Computed values

With HSE06@PBE, we obtain for a (110)-oriented surface of zinc blende SiC (slab thickness 9.3 Å, H-passivated) a theoretical lowest direct bandgap of 2.971 eV. When bulk SiC (cubic, F-43m) is measured, the smallest direct gap is 6.0 eV (300 K). Calculations on a (100)-oriented surface of Si2CGe (space group Pmn2_1, #31) (d_slab = 8.5 Å) with PBEsol yield an ionization potential (IP) of 4.83 eV. Calculations on a (11-20)-oriented surface of LaYO3 (space group P3m1, #156) (d_slab = 7.6 Å) with HSE06@PBE yield an electron affinity χ of 1.07 eV. Calculations on the neutral K self-interstitial (K_i) in K2TaNbO6 (space group P4/mmm, #123) (30-atom supercell) with r2SCAN yield a theoretical largest Eg near the Fermi energy of 2.122 eV and a theoretical energy gap between occupied and unoccupied states of 0.000 eV. Experimentally, undoped KTa0.5Nb0.5O3 (alloy) has a band gap of 3.6 eV. Calculations on VCoSi (space group F-43m, #216) with PBEsol yield a theoretical E_gap of 0.54 eV. With HSE06@PBE, we obtain for Cd10SeSTe8 (space group Cm, #8) a theoretical E_gap of 0.92 eV. Calculations on a free-standing 2D crystal of CdTeMoO6 (space group P-42_1m, #113) (1-layer) with SCAN yield a theoretical lowest direct bandgap of 3.623 eV. Experimentally, bulk CdTeMoO6 (tetragonal, P-421m) has a band gap of 3.59 eV. With LDA, we obtain for Mg2Cd2ZnHgO6 (space group Cm) (remark: doubtful: the gap is so narrow that the bands may be crossed or inverted) a theoretical E_gap of 0.07 eV. With PBEsol, we obtain for CdHfRe2Fe2 (space group Pm, #6) a theoretical E_gap of 0.00 eV. Calculations on a (11-20)-oriented surface of CdBe4S3Se2 (space group R3m, #160) (d_slab = 3.6 Å) with r2SCAN yield an electron affinity χ of 3.08 eV. Calculations on a (10-10)-oriented surface of SnSi3 (space group P-3m1, #164) (slab thickness 10.5 Å, H-passivated) with PBE yield an ionization potential (IP) of 4.26 eV. With SevenNet-0 (machine-learned potential), we obtain for β-MnB an enthalpy of formation of -0.47 eV per atom. Measurements on it find a formation enthalpy of -75.3 kJ/mol (orthorhombic, 298.15 K).